Computed values

magnesium niobium sulfide (MgNb₂S₄) [#58], (001) face, t_film = 5.0 Å by DFT (LDA) -> work function φ 4.89 eV